Calculated properties

According to RPBE//rev-vdW-DF2, the reaction Ir(EtCp)(CO)2* + O* → Ir(CO)2* + cyclo[C(CH2CH3)(O)CHCHCHCH]* on Ir(111) precovered with 7.4 O per nm² (slab cell with a surface area of 1.61 nm²) (remark: the barrier may be too low, as DFT didn't follow the whole path; DFT didn't follow the whole path) has an energy barrier measured from the isolated adsorbed reactants of 1.85 eV. At the r2SCAN+rVV10 level, the reaction SiHMe3 → SiMe3* + H* (dissociative adsorption) on clean (111) surface of Al (in-plane supercell area 1.10 nm²) (remark: this method missed its lab check on barriers) shows an Ea (relative to the adsorbed state) of 0.80 eV, a ΔETS with reactants at infinite separation as reference of 0.41 eV, a ΔE‡_rev of 0.32 eV and an effective energy barrier (largest climb from any state to any later state on the path) of 0.80 eV.